First-principles data

Task: estimate the r2SCAN+rVV10 result for a (010) slab of sodium tetraiodoindate (NaInI4) (P2_1/c) (top layer 2 I (out of 3 I), then I, In, I (out of 3 I) and 2 Na).
Answer: scalar surface stress ½ Tr f (positive if tensile) 0.0 N/m

Task: estimate the r2SCAN meta-GGA result for a (001)-oriented LaIn2 surface (Imma) (top layer La, then 2 In).
Answer: scalar surface stress ½ Tr f (positive if tensile) 0.6 N/m

Task: estimate the r2SCAN meta-GGA result for a (001)-oriented SrPb surface (Cmcm) (top layer SrPb, then SrPb).
Answer: scalar surface stress ½ Tr f (positive if tensile) 1.4 N/m

Q: What does r2SCAN meta-GGA give for a (101)-oriented Y3SeO7 surface (C222_1) (top layer Y (out of Y2Se), then YSe (out of Y2Se), Y, O, O and O)?
A: The scalar surface stress ½ Tr f (positive if tensile) is 0.7 N/m.

Q: What does r2SCAN meta-GGA give for a (110)-oriented HoCoGe2 surface (Cmcm) (top layer Ho, then Ge)?
A: The scalar surface stress ½ Tr f (positive if tensile) is 2.0 N/m.

Q: What does r2SCAN+rVV10 give for a (10-11)-oriented Pd2Te3 surface (P-3m1) (top layer a half-occupied layer of Pd, then Te, Te, Pd and Te)?
A: The scalar surface stress ½ Tr f (positive if tensile) is 0.8 N/m.

Q: What does r2SCAN meta-GGA give for a (010)-oriented monoclinic SrIrO3 surface (top layer a half-occupied layer of SrIrO, then 2 O)?
A: The scalar surface stress ½ Tr f (positive if tensile) is 0.0 N/m.

Q: What does r2SCAN meta-GGA give for a (001)-oriented LaMnIrGe2 surface (I-4m2) (top layer a half-occupied layer of La, then Ge)?
A: The scalar surface stress ½ Tr f (positive if tensile) is 0.8 N/m.